{"compound": "InGaZnO4", "space_group": "#10", "system": "vacancy–Al defect pair (VIn–AlZn), Ga and Zn ordered in rows, charge -2, on the In site with 6 O at 2.15 to 2.21 Å, atom: O with 1 Zn at 1.88 Å and 2 In at 2.06 Å, 2.4 Å from the defect", "method": "PBEsol ΔSCF on r²SCAN geometries", "remark": "such values missed their lab check", "O 1s core-level shift relative to the same site in the perfect crystal [eV]": -1.52, "O 1s core-level binding energy shift relative to the average over O sites in the perfect crystal [eV]": -1.75}
{"compound": "zinc-blende Ge0.5Si0.5", "system": "Ge-site B (BGe), ordered model, q = -1", "method": "PBEsol", "isotropic on-site force constant of B [eV/Å²]": 12.5}
{"compound": "SiOCH, modeled as methylated amorphous SiO2 with 2.8 Si-CH3 and 1.4 OH per nm²", "system": "reaction O-H* + CoCp2 → O-Co(C5H5)* + CpH (CoCp2 = bis(cyclopentadienyl)cobalt) at a full inhibitor layer of (dimethylamino)trimethylsilane (bound by SiMe3(NMe2) + H* → SiC3H9* + C2H7N; 0.7 per nm²), cell footprint 1.45 nm², gas pressure set to 10 Pa", "method": "transition-state theory on rev-vdW-DF2//r²SCAN+rVV10", "remark": "not checked against measurements; one patch of a glass that a learned potential made; the slab may have a lower form; with estimated vibrations", "Arrhenius parameter Ea for the rate constant from the adsorbed state at 250 °C [eV]": 1.67, "decadic logarithm of the rate coefficient in s⁻¹ for reaction out of the adsorbed state at 250 °C": -4.1, "log10 of the reverse rate constant in s⁻¹ at 250 °C": 7.3, "Ea for desorption of the gaseous product (Arrhenius, 250 °C) [eV]": 1.08, "log10 of the desorption rate constant of the gaseous product in s⁻¹ at 250 °C": 8.7, "log10 of the reactive sticking coefficient at 250 °C": -16.0}
{"compound": "protonolysis reaction HfI4(g) + CH3OH(g) → Hf(CH3O)I3(g) + HI(g)", "method": "PBE0-D3(BJ)//ωB97X-D3(BJ)", "remark": "the same calculation in ωB97M-V missed its lab check on activation energies", "ΔH‡ (298 K, singlet path, vs. separated reactants) [kJ mol⁻¹]": 0.9}